DFT results

Q: What does DFT (r2SCAN) give for Ca2Ni3Ga (#194)?
A: The calculated band gap is 0.00 eV.